Within G0W0 with spin-orbit coupling, Au₂CdGeSe₂S₂ [C2, monoclinic] is found to have a computed band gap of 2.61 eV.